Computed values

crystal & space group & case & theory & remark & result \\
\hline
A15 V₃Ge & Pm3̄n & neutral Ge-on-vanadium antisite, 32-atom host supercell & LDA & doubtful: the average over energy may be far from the value at the Fermi level itself, and can even change the other way & mean density of states in a window of roughly ±0.4 eV centred on E_F 0.936 states/eV per atom \\
CSi₂ & C2/m & As-on-Si substitution (next to 1 C), 12.5% As doping & GFN1-xTB (tight binding) & doubtful: this method may have relaxed the cell to another structure than the given one & mean density of states in a window of roughly ±0.4 eV centred on E_F 0.212 states/eV per atom \\
ZrTaC₂ & P4/mmm & - & PBE & - & mean density of states in a window of roughly ±0.4 eV centred on E_F 0.263 states/eV per atom \\
δ3-molybdenum mononitride & - & W-on-Mo substitution (site 2 of 2), sublattice concentration 1/16 & r2SCAN & - & mean density of states in a window of roughly ±0.4 eV centred on E_F 0.364 states/eV per atom \\
B1 lanthanum monoselenide & - & neutral La vacancy defect, 32-atom host supercell & PBE & - & mean density of states in a window of roughly ±0.4 eV centred on E_F 0.553 states/eV per atom \\
MnP-type nickel monosilicide & - & Fe-on-Ni substitution, sublattice concentration 1/16 & PBE & - & mean density of states in a window of roughly ±0.4 eV centred on E_F 0.303 states/eV per atom \\
WRe & Cmmm & Mn-on-W substitution, 6.25% Mn doping & PBEsol & - & mean density of states in a window of roughly ±0.4 eV centred on E_F 0.813 states/eV per atom; spin polarisation near the Fermi level 2.70 %; net spin magnetisation per cell 2.611 μ_B; largest single-site spin moment (m_max) 2.583 μ_B \\
Ti2MnCo & Fm-3m & - & PBEsol & - & mean density of states in a window of roughly ±0.4 eV centred on E_F 0.565 states/eV per atom \\
MoAlGe & P3212 & Sb substituting for Ge, 1 in 9 & revTPSS & - & mean density of states in a window of roughly ±0.4 eV centred on E_F 0.483 states/eV per atom \\
Mg2YB6 & P2/m & Hf substituting for Y, 1 in 4 & PBEsol & - & mean density of states in a window of roughly ±0.4 eV centred on E_F 0.185 states/eV per atom \\
Cu₃ZnPd₂ & P3̄m1 & - & PBEsol & - & mean density of states in a window of roughly ±0.4 eV centred on E_F 0.355 states/eV per atom; polarization-averaged intraband plasma energy 7.022 eV; bare in-plane plasma frequency ω_p,ab 7.140 eV; Drude plasma frequency for light polarized along c 6.778 eV; direction-averaged ρλ 8.349 10⁻¹⁶ Ω m²; in-plane ρλ product 8.157 10⁻¹⁶ Ω m² \\
Si₃C & P3m1 & neutral Si vacancy defect (site 8 of 9), 36-atom host supercell & PBE & - & mean density of states in a window of roughly ±0.4 eV centred on E_F 0.172 states/eV per atom \\
YInN₂ & P4/mmm & neutral interstitial In, 32-atom host supercell & PBEsol & - & mean density of states in a window of roughly ±0.4 eV centred on E_F 0.119 states/eV per atom \\
Li₃Mg₂ & P1̄ & neutral Mg vacancy defect, 35-atom host supercell & PBE & - & mean density of states in a window of roughly ±0.4 eV centred on E_F 0.465 states/eV per atom \\
La₂Sb & I4/mmm & - & r2SCAN & - & mean density of states in a window of roughly ±0.4 eV centred on E_F 1.019 states/eV per atom \\
W₂MoN₃ & P3m1 & - & PBE & - & mean density of states in a window of roughly ±0.4 eV centred on E_F 0.689 states/eV per atom \\